## elementary step AlBrI* → AlBr* + I* on the Al-terminated (110) surface of γ-TiAl
optB88-vdW//rev-vdW-DF2 results
remark: the same calculation in rev-vdW-DF2 missed its lab check
activation barrier from the adsorbed reactant: 0.22 eV

## V_O with added H near the a-SiO₂/a-InGaZnO₄ interface, z = 3.3 Å into amorphous InGaZnO₄, with z = 0 at interface 1
DFT-HSE06 results
remark: one site in one model; includes a wider rearrangement of the stack; a lower structure may be missing; the passivant doesn't stay bonded at the defect; its depth differs with its charge; not checked against measurements
binding energy (positive if bound) relative to interstitial H 6.0 Å into the amorphous InGaZnO4 (Fermi level at the VBM of amorphous InGaZnO4): -0.39 eV
binding energy (positive if bound) relative to interstitial H 6.0 Å into the amorphous InGaZnO4 (Fermi level at mid-gap of amorphous InGaZnO4): -0.39 eV
binding energy (positive if bound) relative to interstitial H 6.0 Å into the amorphous InGaZnO4 (Fermi level at the CBM of amorphous InGaZnO4): -0.39 eV

## scandium trialuminide (Al₃Sc) (Pm-3m), self-supporting film (orientation (111), thickness 1.18 nm), [1-21] transport, 5 ML slab, 300 K
RPBE on rescaled r2SCAN geometries results
remark: not checked against measurements
ballistic conductance per width: 5.26 G₀/nm
ballistic conductance per cross-sectional area: 0.341 ×10¹⁵ S/m²
ratio to the bulk's ballistic conductance per area: 0.614
ratio to the bulk's conductivity (at the same constant relaxation time): 0.340

## polar orthorhombic (Pca21) ZrO2 with Ge on 6.25% of the cation sites, (001) film at +1% biaxial strain, one quasi-random Zr30Ge2O64 cell, uniform polarization reversal through the tetragonal structure
r2SCAN+rVV10 results
remark: this method missed its lab check; the tetragonal structure is distorted; real films switch at far lower fields
intrinsic coercive field from the path's steepest slope (forward): 7.2 MV/cm
intrinsic coercive field from the path's steepest slope (backward): 6.5 MV/cm